{"formula": "InGaZnO4 quenched into the amorphous state at 270 K ps⁻¹", "case": "Ga atom (bonded to 4 O; 3.26 Å from the defect) at an O vacancy holding one H (charge -1; as H on metal; the missing O was bonded to 1 In, 1 Ga and 1 Zn; nearest metals Zn at 1.5 Å, Ga at 2.0 Å, In at 2.8 Å, In at 3.2 Å and Ga at 3.3 Å)", "xc": "LAK on r2SCAN geometries", "remark": "such values missed their lab check; a learned potential made the glass; it may ionize in a larger cell; metals trap two of the electrons, and in HSE06 such forms are almost never as stable as charge +1; the sign means little, as η is near 1", "quadrupole coupling C_Q of ⁷¹Ga [MHz]": 9.4}